DFT results

Within r2SCAN+rVV10, one Rh atom on free-standing graphene with a single C vacancy, at 6% biaxial tension (remark: this method missed its lab check) is found to have a binding energy (at its deepest site, against the free atom, positive if bound) of 9.10 eV, an energy relative to the free atom (at the transition state for passing through) of -7.69 eV, an energy relative to bulk Rh (at its deepest site) of -3.32 eV, an energy relative to bulk Rh (at the transition state for passing through) of -1.90 eV, an energy relative to an adatom on the pristine sheet (at its deepest site) of -7.07 eV and an energy relative to an adatom on the pristine sheet (at the transition state for passing through) of -5.65 eV. An In atom (bonded to 5 O; 3.73 Å from the defect) at an O vacancy (charge 0; the missing O was bonded to 2 Ga and 1 Zn; nearest metals Ga at 1.5 Å, Ga at 1.6 Å, Zn at 2.1 Å, Zn at 3.4 Å and Ga at 3.5 Å) in amorphous phase of In-Ga-Zn-O with 1:2:1 cation stoichiometry was studied in r2SCAN meta-GGA (remark: not checked against measurements; a learned potential made the glass; with the core hole its sign may differ), where its initial-state In 1s binding-energy shift (relative to its element's mean in the defect-free film) equals 0.02 eV and its initial-state In 1s binding-energy shift (relative to the same atom without the defect) equals 0.06 eV.